| crystal | symmetry | system | functional | remark | result |
|---|---|---|---|---|---|
| Al₂PtCo₂Mo₃ | Pm | neutral Al_Pt defect, 32-site supercell, all Δμ = 0 relative to the elemental phases | DFT-LDA | doubtful: it includes the strain energy of another functional's geometry | E_f 0.98 eV |
| CuCo₃Y₈S₄ | Cm | - | DFT (PBEsol) | - | heat of formation -1.19 eV/atom |
| HfGe2BiO8 | - | (100) film, about 10 Å thick, with S for the outermost O | vdW-DF2 | - | work function Φ 6.34 eV |
| RhPdZnAl | P4mm | - | DFT (PBEsol) | - | minimum optical phonon frequency ω_min at the Γ point (imaginary modes negative) 126.1 cm⁻¹ |
| Ga4AsSb3 | Cm | neutral Ga vacancy (site 1 of 6), 32-atom cell, from the pure elements | DFT-LDA | doubtful: it includes the strain energy of another functional's geometry | E_f 2.35 eV |
| Hf3ZrRu4 | Pmmm | - | rev-vdW-DF2 | - | DOS within ~0.4 eV of E_F 0.322 states/eV per atom |
| CdMgSSe | P3m1 | (11-20) surface, 10.4 Å slab | DFT (PBEsol) | - | surface formation energy 0.43 J/m^2 |
| K₂RbFrBr₂Cl₂ | P2/m | - | MS1 | - | volume 39.7 A^3/atom |
| Al₃Pt₂ | P-3m1 | Ta_Al defect (6-fold site), 1-in-18 replacement | r2SCAN+D3(BJ) | - | substitutional energy 2.44 eV |
| Al2BAs3 | - | (010) film, about 11 Å thick (on the ordered crystal's own axes), with P for the outermost As | PBEsol+D3 | - | IP 4.70 eV |
| SnInCu₂ | Pmmn | (001) surface, 14.3 Å slab | r2SCAN meta-GGA | - | work function Φ 3.98 eV |
| KHg4Bi2As | P4/mmm | - | DFT (PBEsol) | doubtful | DOS within ~0.4 eV of E_F 0.408 states/eV per atom |